When Au2HgSiSSe3 [No. 8] is calculated with r2SCAN-L, the orientationally averaged effective hole mass (harmonic average) is 0.508 m0 and the median ħω of optical transitions is 4.104 eV. When ordered Cd0.6Zn0.4S0.2Te0.8 [No. 8] (under an applied pressure of 1 GPa) is calculated with DFT (r2SCAN), the orientationally averaged effective hole mass (harmonic average) is 0.248 m0. When C6H2Br2N2O [No. 19] (under an applied pressure of 2 GPa) is calculated with r2SCAN+D3(BJ)-ATM (remark: doubtful), the orientationally averaged effective hole mass (harmonic average) is 5.825 m0. When Cs2ZnSi [Cmcm] is calculated with DFT (PBEsol), the orientationally averaged effective hole mass (harmonic average) is 0.462 m0. We ran r2SCAN+D3(BJ) on beta-gallium monosulfide [No. 194] (+1.5% uniaxial deformation along [11-20]) and found that its orientationally averaged effective hole mass (harmonic average) is 0.474 m0, its strain-induced change in total energy is 1.618 meV atom⁻¹ and its stress along the uniaxial loading direction (positive for tension) is 1.700 GPa. When C7H5NS5 [No. 2] (-1% uniaxial deformation along [100]) is calculated with r2SCAN+D4 (remark: doubtful), the orientationally averaged effective hole mass (harmonic average) is 1.708 m0. We ran MS2 on Ge2SSe [Pmn21] and found that its orientationally averaged effective hole mass (harmonic average) is 0.357 m0. When hexagonal zinc telluride [No. 186] (biaxially strained by -3% in the (11-20) plane) is calculated with PBEsol+D3, the orientationally averaged effective hole mass (harmonic average) is 0.207 m0, the strain-induced change in total energy is 12.94 meV atom⁻¹ and the avg. in-plane stress (+ = tension) is -2.138 GPa. When unstrained ZnTe (F-43m) is measured, the hole mass is 0.68 m_e. When C6Cl4S4 [No. 14] is calculated with r2SCAN+D3(BJ) (remark: doubtful), the orientationally averaged effective hole mass (harmonic average) is 2.868 m0. When Mg2Pb3Se4Te [No. 44] is calculated with DFT (r2SCAN), the orientationally averaged effective hole mass (harmonic average) is 1.011 m0. When RbLi2BrCl2 [Immm] (+0.8% uniaxial strain along [010]) is calculated with DFT (LDA) (remark: doubtful), the orientationally averaged effective hole mass (harmonic average) is 1.213 m0. When KCdCO3F [No. 187] is calculated with DFT (PBEsol) (remark: doubtful), the orientationally averaged effective hole mass (harmonic average) is 6.757 m0. We ran DFT (PBEsol) on Na2CuCl3 [No. 139] (remark: doubtful) and found that its orientationally averaged effective hole mass (harmonic average) is 1.307 m0. We ran WC on CsAlS2 [No. 166] and found that its orientationally averaged effective hole mass (harmonic average) is 0.601 m0. When ordered Cs0.5Rb0.5NaCdO2 [No. 5] (biaxially strained by +1.2% in the (001) plane) is calculated with DFT (PBEsol), the orientationally averaged effective hole mass (harmonic average) is 1.226 m0, the strain-induced change in total energy is 1.107 meV atom⁻¹ and the avg. in-plane stress (+ = tension) is 0.882 GPa. When AsOF [No. 9] is calculated with rVV10, the orientationally averaged effective hole mass (harmonic average) is 1.510 m0.